With GFN1-xTB (tight binding), we obtain for NbSSe [No. 187] (+3% [0001] uniaxial strain, lateral dimensions fixed) a theoretical band gap of 0.00 eV.
Calculations on Sn2GeSi5 [No. 6] with HSE06 yield a theoretical band gap of 0.86 eV.
With PBE+D3(BJ), we obtain for La4BiSb3 [No. 221] ([001] axis strained uniaxially by -1.5%) a volume of 33.9 Å³/atom.
Calculations on PdSeS [No. 29] (+1.5% equibiaxial strain in (010)) with rev-vdW-DF2 (remark: doubtful) yield an energy relative to the unstrained cell of 3.176 meV/atom.